Simulation summary

Formula & Symmetry & System & Theory & Remark & Result \\
\hline
Cs2NaVF6 & #166 & neutral Cs vacancy (site 1 of 2), supercell of 40 atoms & hybrid DFT (HSE06) & - & theoretical energy gap between occupied and unoccupied states 0.030 eV; M_tot per cell 7 μ_B; maximum spin magnetic moment on a single atom 1.637 μ_B \\
Ti6VCrMn8 & #139 & - & PET-OMat-S (machine-learned potential) & - & formation energy -0.27 eV atom⁻¹ \\
Ag2TlAsS4(010) slab & #23 & 16.9 Å thick layer & HISS & doubtful: the cells may differ in a second way, such as a distortion that only some of them made, so their differences needn't come from the stated change & electron affinity (EA) 3.93 eV \\
ullmannite-type IrBiSe & - & - & hybrid DFT (HSE06) & - & theoretical width of the largest electronic gap close to E_F 1.190 eV; theoretical energy gap between occupied and unoccupied states 1.190 eV \\
Ti3Ta2NbRu6 & I4mm & neutral Ti-on-Ru antisite (site 2 of 3), 24-atom cell & DFT (r2SCAN) & - & electronic DOS in a window of about ±0.4 eV centered on the Fermi energy 0.624 states/eV per atom \\
Sc6RuTe2 & #189 & - & DFT (r2SCAN) & - & V/N 22.2 Å3/atom \\
hexagonal BaFeO3 & - & - & hybrid DFT (HSE06) & doubtful: it includes the strain energy of another functional's geometry & formation energy -1.99 eV atom⁻¹ \\
YZrTiNi9 & #160 & - & DFT (r2SCAN) & - & bulk modulus B 181 GPa \\
La8Rh5Co & #82 & substitutional Pd on the Rh site (site 1 of 2), on 1 of 10 sublattice sites & BLYP & - & electronic DOS in a window of about ±0.4 eV centered on the Fermi energy 0.632 states/eV per atom \\
Ti6AuGa5 & #71 & substitutional W on the Ti site (next to 2 Au, 6 Ga and 4 Ti), on 1 of 18 sublattice sites & hybrid DFT (HSE06) & doubtful: it includes the strain energy of another functional's geometry & substitution energy E_sub 1.05 eV \\
ordered Cd0.6Hg0.4Te & #8 & substitutional Cl on the Te site (next to 4 Cd), on 1 of 15 sublattice sites & DFT-LDA & doubtful: it includes the strain energy of another functional's geometry & substitution energy E_sub 0.05 eV \\
Cd5HgSe6 & P31m & - & Stillinger-Weber (force field) & - & θ_D^el 237.0 K \\
CoPbO6At(11-20) slab & #149 & 5.2 Å thick layer & DFT (r2SCAN) & - & nearest-neighbor distance averaged over all atoms 1.872 angstrom; vertical distance between the film's topmost and bottommost nuclei 4.171 angstrom; shortest interatomic distance d_min 1.684 angstrom \\
ordered InP0.125As0.75Sb0.125 & #25 & neutral F interstitial defect, 32-atom cell, μ_i = μ_i(pure element) & PBEsol+D3(BJ) & doubtful: it includes the strain energy of another functional's geometry & defect formation energy -2.50 eV \\
LaAuS2 & #57 & substitutional P on the S site (5-fold site), on 1 of 16 sublattice sites & PBEsol+D3(BJ) & doubtful: the moment doesn't fit the electron count, so bands are partly filled on this k-mesh & M_tot per cell 0.703 μ_B; maximum spin magnetic moment on a single atom 0.190 μ_B \\
ordered Ga0.625Al0.375P & #8 & substitutional N on the P site (site 4 of 8), on 1 of 16 sublattice sites & DFT (r2SCAN) & - & substitution energy E_sub 0.91 eV \\
Rb3CrO8 & #121 & substitutional Mo on the Cr site, on 1 of 4 sublattice sites & DFT (PBEsol) & doubtful & theoretical width of the largest electronic gap close to E_F 1.151 eV \\
Mg2Pd & #141 & neutral Mg vacancy (6-fold site), Mg-rich limit, 48-atom supercell & MS-PBEl & doubtful: it includes the strain energy of another functional's geometry & defect formation energy 1.70 eV \\
titanium(III) sulfide & #163 & neutral S self-interstitial, Ti-rich limit, 40-atom supercell & hybrid DFT (HSE06) & doubtful: it includes the strain energy of another functional's geometry & defect formation energy 5.30 eV \\
YPtGa4 & Cmcm & (110) surface, 8.1 Å film & GAM & - & electronic DOS in a window of about ±0.2 eV centered on the Fermi energy 0.500 states/eV per atom \\
Ba2Pd4SbBi3 & #21 & substitutional Pb on the Bi site (4-fold site), on 1 of 9 sublattice sites & DFT (r2SCAN) & - & lattice parameter along the a axis 6.903 angstrom; b lattice parameter 6.922 angstrom; c 10.89 angstrom; ⟨d_NN⟩ (dopant site, 4-fold coordination) 2.764 angstrom; change in cell volume per atom -0.170 % \\
Tl2PbHfS4 & #15 & - & SCAN0 & - & theoretical width of the largest electronic gap close to E_F 2.233 eV; theoretical energy gap between occupied and unoccupied states 2.233 eV \\
Zr4Al & I4/m & (110) surface, 19.8 Å film & DFT (r2SCAN) & - & electronic DOS in a window of about ±0.2 eV centered on the Fermi energy 1.267 states/eV per atom \\
TaMoS3Se & #8 & substitutional F on the S site (site 1 of 3), on 1 of 18 sublattice sites & DFT (r2SCAN) & - & electronic DOS in a window of about ±0.4 eV centered on the Fermi energy 0.429 states/eV per atom \\